Calculated properties

InAl3P4 (P-43m); r²SCAN (remark: signs depend on the cell's orientation); SHG coefficient d14 24.6 pm/V
MgTi2O5 (Cmc21); r²SCAN (remark: signs depend on the cell's orientation); SHG coefficient d33 4.73 pm/V; SHG coefficient d31 -0.14 pm/V; SHG coefficient d32 0.11 pm/V
Na4Al3Ge3O12Br (P-43n); r²SCAN (remark: signs depend on the cell's orientation); SHG coefficient d14 0.70 pm/V
LaGaOS2 (Pca2_1); r²SCAN (remark: signs depend on the cell's orientation); SHG coefficient d33 -7.67 pm/V; SHG coefficient d32 4.81 pm/V; SHG coefficient d31 1.67 pm/V
MgGeN2 (I-42d); r²SCAN (remark: signs depend on the cell's orientation); SHG coefficient d14 3.92 pm/V
CaSc2TiO6 (R3); r²SCAN (remark: signs depend on the cell's orientation); SHG coefficient d11 3.29 pm/V; SHG coefficient d31 1.10 pm/V; SHG coefficient d22 -1.10 pm/V; SHG coefficient d33 -0.09 pm/V
La4O4Se2S (Amm2); r²SCAN (remark: signs depend on the cell's orientation); SHG coefficient d31 -32.6 pm/V; SHG coefficient d33 -1.73 pm/V; SHG coefficient d32 0.50 pm/V
MgZnSe2 (R3m); r²SCAN (remark: signs depend on the cell's orientation); SHG coefficient d22 -10.7 pm/V; SHG coefficient d33 8.76 pm/V; SHG coefficient d31 -5.73 pm/V
zinc-blende CdTe (F-43m); r²SCAN (remark: signs depend on the cell's orientation); SHG coefficient d14 69.5 pm/V
Nb12MoO33 (P1); r²SCAN (remark: signs depend on the cell's orientation); SHG coefficient d13 0.74 pm/V; SHG coefficient d12 -0.69 pm/V; SHG coefficient d14 -0.13 pm/V; SHG coefficient d11 0.05 pm/V; SHG coefficient d31 -0.01 pm/V; SHG coefficient d22 -0.01 pm/V
SbO(AsO4) (P212121); r²SCAN (remark: signs depend on the cell's orientation); SHG coefficient d14 0.43 pm/V
BaTiTeO6 (P312); r²SCAN (remark: signs depend on the cell's orientation); SHG coefficient d22 3.71 pm/V